MACE-MPA-0 (machine-learned potential) predicts that HfZr2TiS8 [P-4m2] has a volume per atom of 20.1 Å^3/atom.
PBEsol predicts that Cr3S4-type Co₃Se₄ has an average DOS within approximately ±0.2 eV of the Fermi level of 0.794 states/eV per atom, a spin polarisation near the Fermi level of -9.60 % and a highest spin magnetic moment among all atomic sites of 0.162 μB.
PBEsol gives Pd₃Ni₃GeSi₂ [P6̄] (-1% (0001) biaxial strain) a strain perpendicular to the (0001) plane of 1.621 %.
PET-OMat-S (machine-learned potential) gives Ti₂NbN₃ (titanium niobium nitride) [P3̄m1] (-1% (0001) biaxial strain) a strain energy of 2.440 meV/atom and a half-trace of the in-plane stress tensor (compression negative) of -4.032 GPa.